First-principles data

Calculations on GdCu2In (Fm-3m) with r²SCAN yield a ρ of 9.08 g cm⁻³, a decomposition energy (negative if stable) of 40 meV per atom, an E_coh of 3.88 eV/atom and a D(EF) of 0.35 per eV per atom.
Calculations on Mg4VO5 (R-3m) with r²SCAN yield a ρ of 4.04 g cm⁻³, a decomposition energy (negative if stable) of 4 meV per atom and an E_coh of 5.40 eV/atom.
With r²SCAN+rVV10, we obtain for CaMn2P2 (P-3m1) a ρ of 3.65 g cm⁻³ and an E_coh of 4.24 eV/atom.
With r²SCAN, we obtain for NbCoNi (Imma) a ρ of 9.05 g cm⁻³, a decomposition energy (negative if stable) of 71 meV per atom, an E_coh of 5.38 eV/atom and a D(EF) of 0.94 per eV per atom.
Calculations on RbCuS (Pnma) with PBE yield a ρ of 2.93 g cm⁻³, a decomposition energy (negative if stable) of 8 meV per atom and an E_coh of 3.21 eV/atom.
Calculations on lithium thioindate (Cm) with r²SCAN yield a ρ of 3.39 g cm⁻³ and an E_coh of 3.58 eV/atom. In experiments on LiInS2 (Pna21), the density is 3.52 g/cm³ (single crystal, as-grown, yellowish).
With r²SCAN+rVV10, we obtain for SrScF5 (Immm) a ρ of 3.13 g cm⁻³ and an E_coh of 5.74 eV/atom.
Calculations on Cs2HgNiBr6 (P-6m2) with r²SCAN yield a ρ of 4.94 g cm⁻³, a decomposition energy (negative if stable) of 19 meV per atom and an E_coh of 2.67 eV/atom.
Calculations on ZrMnGe (P-62m) with r²SCAN yield a ρ of 7.05 g cm⁻³, an E_coh of 4.98 eV/atom and a D(EF) of 0.342 per eV per atom.
Calculations on LiBaPO4 (Cc) with PBE yield a ρ of 3.93 g cm⁻³, a decomposition energy (negative if stable) of -7 meV per atom and an E_coh of 5.48 eV/atom.
Calculations on GdAl4 (I4/mmm) with r²SCAN yield a ρ of 4.41 g cm⁻³, a decomposition energy (negative if stable) of 93 meV per atom, an E_coh of 3.95 eV/atom and a D(EF) of 0.50 per eV per atom. When GdAl4 (phase not stated) is measured, the density is 4.568 g/cm³ (X-ray density).
With r²SCAN, we obtain for UAu2Bi7 (P4/nmm) a ρ of 11.47 g cm⁻³, a decomposition energy (negative if stable) of 80 meV per atom, an E_coh of 2.89 eV/atom and a D(EF) of 0.33 per eV per atom.
Calculations on silver orthovanadate (C2) (spin polarisation off) with r²SCAN yield a ρ of 6.17 g cm⁻³ and an E_coh of 4.29 eV/atom.
Calculations on lithium cadmium vanadate (Cmcm) with r²SCAN yield a ρ of 4.53 g cm⁻³, a decomposition energy (negative if stable) of -10 meV per atom and an E_coh of 4.91 eV/atom.
Calculations on (C4H7N)2(Br2) (P-1) with r²SCAN+D4 yield a ρ of 1.71 g cm⁻³.
Calculations on Li3(CN2)(N3) (Cm) with r²SCAN yield a ρ of 1.62 g cm⁻³, a decomposition energy (negative if stable) of 57 meV per atom and an E_coh of 4.49 eV/atom.